Computed values

Task: estimate the PBEsol ΔSCF on r2SCAN+rVV10 geometries result for a surface Ni atom (bonded to 4 Si, and to O of the adsorbate; 0.1 Å above the adsorbate-free surface's top heavy atom) beside intact adsorbed Si(OEt)4 on bare, unpassivated NiSi(010) (space group No. 62, Pnma setting, b shortest) (adsorbate coverage of 0.44 per nm²) (remark: its lab check passed, but had no case like this; the thin slab distorts; the surface is metastable, as it has a lower form; its calibration, in a metal, may not carry over).
Answer: core-level Ni 2p3/2 binding energy (from the Fermi level, calibrated to one measured line) 852.85 eV